rev-vdW-DF2//r²SCAN+rVV10 predicts that the reaction Si(OH)(OtBu)3 → C12H27O4Si* + H* (by O-H scission, opening one of the surface's Si-O bonds; Si(OH)(OtBu)3 = tris(tert-butoxy)(hydroxy)silane) on a-SiO2 (4.1 OH/nm²) (A = 1.45 nm² per cell) (remark: r2SCAN+rVV10 missed its lab check on barriers; one patch of a glass that a learned potential made; the slab has a lower form) has an ETS − EIS, with the adsorbed state as initial state (IS) of 1.26 eV and a transition-state level, with the zero of energy at the separated reactants of -0.18 eV.